DFT results

GaScAl$_{2}$O$_{6}$ (gallium scandium aluminum oxide) [R3, #146] was studied in DFT-PBE (remark: doubtful: it includes the strain energy of another functional's geometry), where its ΔE$_{mix}$ vs. R3 GaAl$_{3}$O$_{6}$ and R3 GaSc$_{3}$O$_{6}$ equals 23.72 meV per atom.
GaSc$_{2}$AlO$_{6}$ (gallium scandium aluminum oxide) [R3, #146] was studied in RPBE (remark: doubtful: it includes the strain energy of another functional's geometry), where its ΔE$_{mix}$ vs. R3 GaAl$_{3}$O$_{6}$ and R3 GaSc$_{3}$O$_{6}$ equals 20.86 meV per atom.